Computed values

BaEu4Mg (P4/mmm); DFT-PBEsol; volumetric mass density: 5.553 g/cm3; avg. NN distance r_NN: 3.597 Å; unit-cell parameter a: 3.948 Å; c: 14.77 Å; ⟨d_NN⟩ (Mg site, 12-fold coordination): 3.581 Å
LaPtAsF (#129); DFT-r2SCAN; volumetric mass density: 9.834 g/cm3; avg. NN distance r_NN: 2.601 Å; unit-cell parameter a: 4.070 Å; c: 8.723 Å; ⟨d_NN⟩ (Pt site, 4-fold coordination): 2.601 Å
Li2TlGaTe4 (lithium thallium gallium telluride) (#82); DFT-r2SCAN; volumetric mass density: 5.138 g/cm3; avg. NN distance r_NN: 2.695 Å; unit-cell parameter a: 6.441 Å; c: 12.44 Å; ⟨d_NN⟩ (Tl site, 4-fold coordination): 2.877 Å
intermetallic YLaRu2Sn2 (#99); DFT-r2SCAN; volumetric mass density: 7.654 g/cm3; avg. NN distance r_NN: 2.813 Å; unit-cell parameter a: 4.563 Å; c: 6.954 Å; ⟨d_NN⟩ (Y site, 10-fold coordination): 3.180 Å
Si2Ge3C (#44); DFT-PBEsol; volumetric mass density: 4.456 g/cm3; avg. NN distance r_NN: 2.135 Å; unit-cell parameter a: 3.668 Å; lattice constant b: 11.11 Å; c: 5.234 Å; ⟨d_NN⟩ (Si site, 4-fold coordination): 2.376 Å
intermetallic Ba2SrCaCu (#123); DFT-r2SCAN; volumetric mass density: 3.201 g/cm3; avg. NN distance r_NN: 3.338 Å; unit-cell parameter a: 6.365 Å; c: 5.965 Å; ⟨d_NN⟩ (Cu site, 6-fold coordination): 3.116 Å
intermetallic SrCuSn (#129); DFT-r2SCAN; volumetric mass density: 5.759 g/cm3; avg. NN distance r_NN: 2.875 Å; unit-cell parameter a: 4.638 Å; c: 7.234 Å; ⟨d_NN⟩ (Sr site, 10-fold coordination): 3.378 Å
ordered LaPtI0.25Br0.75 (#8); r2SCAN+D3(BJ); volumetric mass density: 7.786 g/cm3; avg. NN distance r_NN: 2.932 Å; unit-cell parameter a: 23.49 Å; lattice constant b: 4.341 Å; c: 7.509 Å; conventional-cell β: 108.5 deg
Mg3Cu4Al (P4/mmm); DFT-r2SCAN; volumetric mass density: 5.056 g/cm3; avg. NN distance r_NN: 2.634 Å; unit-cell parameter a: 3.030 Å; c: 12.66 Å; average distance from the Cu site to its first coordination shell: 2.767 Å
KTaP2 (potassium tantalum phosphide) (#122); DFT-r2SCAN; volumetric mass density: 3.790 g/cm3; avg. NN distance r_NN: 2.599 Å; unit-cell parameter a: 6.949 Å; c: 10.23 Å; ⟨d_NN⟩ (P site, 2-fold coordination): 2.361 Å
intermetallic CoIr3 (#123); DFT-PBEsol; volumetric mass density: 19.99 g/cm3; avg. NN distance r_NN: 2.652 Å; unit-cell parameter a: 3.750 Å; c: 3.754 Å; ⟨d_NN⟩ (Co site, 12-fold coordination): 2.653 Å
Ag2SI4 (#87); DFT-r2SCAN; volumetric mass density: 5.149 g/cm3; avg. NN distance r_NN: 2.774 Å; unit-cell parameter a: 7.858 Å; c: 7.892 Å; ⟨d_NN⟩ (S site, 4-fold coordination): 2.736 Å